Calculated properties

Within r²SCAN + harmonic transition-state theory, near-interface trivalent silicon (two Si back bonds, one O back bond), SiO<sub>2</sub> on Si(001) (1.2 Å into the Si from interface 1, total charge 0, reaction: Si-H + HCl → Si-Cl + H2) (remark: one path at one site in one model; only H's modes are counted; no tunnelling; not checked against measurements) is found to have a kinetic isotope effect on the reverse rate, hydrogen over deuterium (at 125 °C) of 1.5 and a kinetic isotope effect on the reverse rate, hydrogen over deuterium (at 400 °C) of 1.7. Within r2SCAN, an additional He atom in a-MoN (in one cell, at the most stable site, with nearby atoms N 2.21, N 2.28, N 2.30, N 2.36, N 2.41, N 2.46, Mo 2.60, Mo 2.65, Mo 2.74, Mo 2.79, Mo 2.82, Mo 2.85, Mo 3.04 Å away) (remark: a learned potential made the glass) is found to have a vibrational frequency of He in the fixed host (lowest of three modes) of 388 cm⁻¹, a vibrational frequency of He in the fixed host (middle of three modes) of 497 cm⁻¹ and a vibrational frequency of He in the fixed host (highest of three modes) of 581 cm⁻¹. Within ωB97M-V//ωB97X-D3(BJ), anion dissociation (WF<sub>5</sub>(NiPr<sub>2</sub>)⁻ → WF<sub>4</sub>(NiPr<sub>2</sub>) + F⁻, gas phase) (remark: not checked against measurements) is found to have a dissociation energy at 0 K of 3.69 eV. A defect pair of S replacing N and a N-site vacancy in wurtzite GaN (P6<sub>3</sub>mc, no. 186) (net spin 0 μB at charge +2 and 1 μB at charge +1) was studied in r2SCAN (remark: the pair isn't bound at some charges), where its mass-weighted displacement ΔQ between the charge states (+2/+1) equals 3.09 amu^½ Å and its largest displacement of an atom between the charge states (+2/+1) equals 0.21 Å.